Simulation summary

According to r2SCAN, Cs4Mo3O10(OH)2 in P1 has a calculated energy gap of 4.43 eV.
At the r2SCAN+U level, Sr2MnFeO6 in P63/mmc shows a V/N of 11.6 Å^3/atom.